First-principles data

We ran TASK on a regular Si atom (as a self-trapping site) near the interface of HfO2/SiO2 on Si(001) (model 2) (a-SiO2, 1.6 Å from interface 3, the 2nd SiO2/HfO2 interface, site with 4 O neighbours) (remark: one site in one model; shallow levels aren't counted) and found that its stable charge across the gap of Si is 0.00 e.